Calculated properties

r2SCAN+rVV10 gives the reaction Si-C + CH3OH → Si-OCH3 + H-C of one molecule with one Si-C bond in hydrogenated amorphous silicon carbide (a-SiC:H, 42 at.% H, Si₄₀C₄₄H₆₀ cell) (at one 1.88 Å bond picked for a low transition state, with the attacked Si bonded to 4 C, and the leaving C to 4 Si at angles of 85°, 119° and 137° to the bond, with the molecule beside it, before it reacts) (remark: the glass is a bond-switching model) a QTAIM charge of the attacked Si center of 2.74 e, a QTAIM charge of the leaving C atom of -2.78 e, a Bader charge of the oxygen from the molecule of -1.19 e and a q_Bader(transferred H) of 0.61 e.

r2SCAN+rVV10 predicts that the reaction Si-C + H2S → Si-SH + H-C of one molecule with one Si-C bond in Si₄₂C₁₀O₆₄ model of amorphous silicon oxycarbide containing 9 at.% carbon and no hydrogen (at one 1.97 Å bond picked for a low product, with the attacked Si bonded to 3 O and 1 C, and the leaving C to 4 Si at angles of 100°, 110° and 111° to the bond, in the product) (remark: the glass is a bond-switching model) has a QTAIM charge of the attacked Si center of 3.13 e, a QTAIM charge of the leaving C atom of -2.16 e, a Bader charge of the sulfur from the molecule of -0.66 e and a q_Bader(transferred H) of 0.06 e.